alpha-manganese(II) orthogermanate; r2SCAN+U; volume 12.2 Å³ per atom
NbAcO4 (space group I4_1/a); DFT-r2SCAN; volume 15.3 Å³ per atom